DFT results

* tetragonal Na2PbOTe (P4/mmm, tetragonal), using the Na2CdOTe cell parameters: DFT (r2SCAN) (remark: doubtful: two programs disagree under PBEsol) mean distance from the Pb site to its 2 nearest neighbours 2.246 Å